S2Sc (C2/m, #12)
functional: hybrid DFT (HSE06)
bulk modulus B: 85 GPa

S3Sb2Sc2Te3 (P2/m, #10)
functional: BEEF-vdW
formation energy from the elements: -0.9 eV/atom

S2Sb (C2/m, #12), under biaxial strain of +3% in the (001) plane
functional: SevenNet-l3i5+D3(BJ) (machine-learned potential)
strain-induced change in total energy: 8.229 meV/atom
average in-plane normal stress (+ tensile, − compressive): 1.990 GPa

AlIn7Sb8 (Amm2, #38), -1% [010] uniaxial strain
functional: PET-OMat-S (machine-learned potential)
strain-induced change in total energy: 0.537 meV/atom
uniaxial tensile stress (negative in compression): -0.481 GPa

Ba2Fe3O8Y (P4/mmm, #123)
functional: DFT (PBEsol)
calculated bandgap: 0.0 eV

AuCd2Co2RhTa2 (P-4m2, #115), +3% biaxial strain parallel to (110), zero out-of-plane strain
functional: DFT (PBEsol)
nearest-neighbor distance averaged over all atoms: 2.738 Å
minimum first-shell coordination distance d_min of Co: 2.657 Å
longest Co bond length in the first coordination shell: 2.998 Å

VPtSe3Te (Cm), +3% biaxial strain in the (100) plane
functional: rev-vdW-DF2
magnetic moment per atom: 0.2 μ_B/atom

BiCd2O6Sb (R-3, #148)
functional: WC
hole effective mass mh* harmonically averaged over directions: 1.335 m_0

HfPtS8Sn2 (P3m1, #156), under biaxial strain of +2.4% in the (0001) plane
functional: GW (G0W0 from HSE06)
calculated bandgap: 1.6 eV

Ge3Se4 (C2/m, #12), under biaxial strain of +0.8% in the (010) plane
functional: DFT (r2SCAN)
volume per atom: 23 Å³ per atom

B5AlN4P2 (R3), +0.5% biaxial strain in the (0001) plane
functional: AM05
calculated bandgap: 2.2 eV

AuGe4 (Ccce, #68), under biaxial strain of +1.2% in the (010) plane
functional: DFT (PBEsol)
N(E) within ~0.2 eV of EF: 0.382 states/eV per atom
strain-induced change in total energy: 1.526 meV/atom
average in-plane normal stress (+ tensile, − compressive): 1.034 GPa